First-principles data

[r2SCAN] VFeCo4Ga2 intermetallic (P4/mmm, no. 123): shear modulus = 103 GPa, modulus of elasticity = 263 GPa
[r2SCAN] HfZr2N (Cmc21): theoretical density = 8.70 g/cm3, decomposition energy (negative if stable) = 16 meV per atom, E_coh = 6.68 eV per atom, DOS(E_F) = 0.60 per eV per atom
[r2SCAN] SmNi2Sn2 intermetallic (P2_1/m, no. 11), (010) slab, treated as non-magnetic: WF = 4.2 eV
[r2SCAN+rVV10] wurtzite MgSe (P63mc): theoretical density = 3.29 g/cm3, decomposition energy (negative if stable) = 19 meV per atom, E_coh = 3.71 eV per atom [measured: MgSe (phase not stated): cohesive energy 662 kJ/mol (heats of formation); MgSe (rock salt, Fm-3m): density 4.21 g/cm³]
[r2SCAN+rVV10] Ag32Sn7MoSe32 (silver tin molybdenum selenide) (Cm, no. 8): cell volume per atom = 24 A^3/atom
[r2SCAN] Ra2HoTaO6 (radium holmium tantalum oxide) (Fm-3m, no. 225): theoretical density = 9.61 g/cm3, decomposition energy (negative if stable) = -93 meV per atom
[HSEsol] NdIn3Al8Sb12 (P1): formation energy from the elements = -0.3 eV per atom
[r2SCAN] B2 YZn(211) surface: WF = 3.3 eV